Computed values

Li3TlTe2Se (space group P4/mmm)
functional: DFT-PBEsol
remark: doubtful: the cell and its end members may not have kept one structure
Li3TlTe3–Li3TlSe3 mixing energy (Pm-3m endmembers as reference): 19.21 meV/atom